Calculated properties

Crystal & Space group & Theory & Density of states within about 0.2 eV of the Fermi level [states/eV per atom] & Drude plasma energy (mean over directions) [eV] & Drude plasma energy (in the basal plane) [eV] & Drude plasma energy (along c) [eV] & Resistivity times mean free path, ρλ (mean over directions) [10⁻¹⁶ Ω m²] & Resistivity times mean free path, ρλ (in the basal plane) [10⁻¹⁶ Ω m²] \\
\hline
CaRu2P2 & I4/mmm & r2SCAN meta-GGA & 0.253 & 4.223 & 3.879 & 4.837 & 18.45 & 21.47 \\